Computed values

We ran r2SCAN meta-GGA on a Ga atom (neighbours O at 1.82, 1.82, 1.84 and 1.91 Å; nearest metal Zn at 2.99 Å; 4.48 Å from the defect) at an O vacancy (charge +1; the missing O was bonded to 1 In and 3 Zn; nearest metals In at 1.8 Å, Zn at 2.2 Å, Zn at 2.4 Å, Zn at 2.5 Å and Ga at 3.5 Å) in a-InGaZnO4 cooled at a rate of 270 × 10¹² K/s (remark: not checked against measurements; a learned potential made the glass; it may ionize in a larger cell; this method's Ga and In couplings were 30 to 70% too small in two measured radicals; the isotropic part lacks core polarization; this form is never the stable one in HSE06) and found that its isotropic hyperfine coupling a_iso of gallium-69 is 127 MHz, its ⁶⁹Ga principal hyperfine coupling (smallest in magnitude) is 123 MHz, its intermediate-magnitude principal value of the ⁶⁹Ga hyperfine tensor is 123 MHz and its ⁶⁹Ga HFC tensor principal value of greatest magnitude is 135 MHz.

We ran r2SCAN meta-GGA on a Ga atom (neighbours O at 1.83, 1.84, 1.87 and 1.93 Å; nearest metal Zn at 3.07 Å; 4.59 Å from the defect) at an O vacancy (charge +1; the missing O was bonded to 2 Ga and 1 Zn; nearest metals Ga at 1.7 Å, Ga at 2.9 Å, Zn at 3.0 Å, Ga at 3.0 Å and Ga at 3.7 Å) in amorphous Ga-Zn oxide (Ga:Zn = 1:1) (remark: not checked against measurements; a learned potential made the glass; this method's Ga and In couplings were 30 to 70% too small in two measured radicals; the isotropic part lacks core polarization; this form is never the stable one in HSE06) and found that its isotropic hyperfine coupling a_iso of gallium-69 is 94.7 MHz, its ⁶⁹Ga principal hyperfine coupling (smallest in magnitude) is 92.0 MHz, its intermediate-magnitude principal value of the ⁶⁹Ga hyperfine tensor is 92.8 MHz and its ⁶⁹Ga HFC tensor principal value of greatest magnitude is 99.1 MHz.

When a Ga atom (neighbours O at 1.79, 1.80 and 1.89 Å; nearest metal Ga at 2.91 Å; 1.62 Å from the defect) at an O vacancy (charge +1; the missing O was bonded to 2 Ga and 1 Zn; nearest metals Ga at 1.6 Å, Ga at 1.9 Å, Zn at 2.1 Å, Zn at 3.8 Å and Ga at 3.8 Å) in a-InGaZnO (In:Ga:Zn = 1:3:2) is calculated with LAK on r2SCAN geometries (remark: not checked against measurements; a learned potential made the glass; the isotropic part lacks core polarization; this form is never the stable one in HSE06), the isotropic hyperfine coupling a_iso of gallium-69 is 571 MHz, the ⁶⁹Ga principal hyperfine coupling (smallest in magnitude) is 522 MHz, the intermediate-magnitude principal value of the ⁶⁹Ga hyperfine tensor is 526 MHz and the ⁶⁹Ga HFC tensor principal value of greatest magnitude is 664 MHz.

When a Ga atom (neighbours O at 1.91, 1.93, 2.03 and 2.04 Å; H at 1.75 Å; nearest metal In at 2.95 Å; 1.58 Å from the defect) at an O vacancy holding one H (charge 0; as H on metal; the missing O was bonded to 2 In and 1 Ga; nearest metals Ga at 1.6 Å, In at 1.8 Å, In at 3.2 Å, Ga at 3.2 Å and Zn at 3.5 Å) in amorphous In-Ga-Zn oxide (In:Ga:Zn = 2:1:2) is calculated with HSE06 on r2SCAN geometries (remark: not checked against measurements; a learned potential made the glass; this method's Ga and In couplings were 30 to 70% too small in two measured radicals; the isotropic part lacks core polarization; this form is never the stable one in HSE06), the isotropic hyperfine coupling a_iso of gallium-69 is -50.0 MHz, the ⁶⁹Ga principal hyperfine coupling (smallest in magnitude) is -24.0 MHz, the intermediate-magnitude principal value of the ⁶⁹Ga hyperfine tensor is -63.0 MHz and the ⁶⁹Ga HFC tensor principal value of greatest magnitude is -64.0 MHz.

When a Ga atom (neighbours O at 1.84, 1.85 and 1.87 Å; nearest metal Ga at 3.07 Å; 1.89 Å from the defect) with the most spin in its sphere at an O vacancy (charge +1; the missing O was bonded to 2 In and 2 Ga; nearest metals Ga at 1.8 Å, Ga at 1.9 Å, In at 2.6 Å, In at 2.9 Å and Ga at 3.4 Å) in a-In-Ga-O (cation ratio In:Ga = 2:1) is calculated with LAK on r2SCAN geometries (remark: not checked against measurements; a learned potential made the glass; the isotropic part lacks core polarization; this form is never the stable one in HSE06), the isotropic hyperfine coupling a_iso of gallium-69 is 1623 MHz, the ⁶⁹Ga principal hyperfine coupling (smallest in magnitude) is 1553 MHz, the intermediate-magnitude principal value of the ⁶⁹Ga hyperfine tensor is 1555 MHz and the ⁶⁹Ga HFC tensor principal value of greatest magnitude is 1760 MHz.

We ran LAK on r2SCAN geometries on a Ga atom (neighbours O at 1.82, 1.86 and 1.87 Å; nearest metal Ga at 2.80 Å; 1.78 Å from the defect) at an O vacancy holding one H (charge 0; as H on metal; the missing O was bonded to 2 Ga and 1 Zn; nearest metals Ga at 1.6 Å, Ga at 1.8 Å, Zn at 2.1 Å, Ga at 3.2 Å and Ga at 3.3 Å) in a-Ga-Zn-O (cation ratio Ga:Zn = 2:1) (remark: not checked against measurements; a learned potential made the glass; the isotropic part lacks core polarization; this form is never the stable one in HSE06) and found that its isotropic hyperfine coupling a_iso of gallium-69 is 781 MHz, its ⁶⁹Ga principal hyperfine coupling (smallest in magnitude) is 725 MHz, its intermediate-magnitude principal value of the ⁶⁹Ga hyperfine tensor is 727 MHz and its ⁶⁹Ga HFC tensor principal value of greatest magnitude is 892 MHz.

We ran LAK on r2SCAN geometries on the metal with the most spin at an O vacancy (charge +1) in a-Ga-Zn-O (cation ratio Ga:Zn = 1:2) (remark: not checked against measurements; a learned potential made the glass; the isotropic part lacks core polarization; such forms are almost never the stable ones; some sites may ionize in a larger cell) and found that its isotropic ⁶⁹Ga hyperfine coupling (mean over 18 sites where that is Ga) is 1763 MHz, its isotropic ⁶⁹Ga hyperfine coupling (lowest of 18 sites where that is Ga) is 842 MHz, its isotropic ⁶⁹Ga hyperfine coupling (highest of 18 sites where that is Ga) is 3832 MHz, its scatter (1σ) of the isotropic ⁶⁹Ga hyperfine coupling (over 18 sites where that is Ga) is 694 MHz, its isotropic ⁶⁹Ga hyperfine coupling (mean over the 13 sites where it's bonded to 3 O) is 1731 MHz and its isotropic ⁶⁹Ga hyperfine coupling (mean over the 5 sites where it's bonded to 4 O) is 1847 MHz.

When a Ga atom (neighbours O at 1.87, 1.88, 1.97 and 2.16 Å; nearest metal Ga at 2.64 Å; 1.68 Å from the defect) with the most spin in its sphere at an O vacancy (charge +1; the missing O was bonded to 1 In and 2 Ga; nearest metals Ga at 1.7 Å, Ga at 2.0 Å, In at 2.3 Å, In at 3.5 Å and In at 3.5 Å) in a-In-Ga-O (cation ratio In:Ga = 1:1) is calculated with LAK on r2SCAN geometries (remark: not checked against measurements; a learned potential made the glass; the isotropic part lacks core polarization; this form is never the stable one in HSE06), the isotropic hyperfine coupling a_iso of gallium-69 is 1474 MHz, the ⁶⁹Ga principal hyperfine coupling (smallest in magnitude) is 1420 MHz, the intermediate-magnitude principal value of the ⁶⁹Ga hyperfine tensor is 1423 MHz and the ⁶⁹Ga HFC tensor principal value of greatest magnitude is 1580 MHz.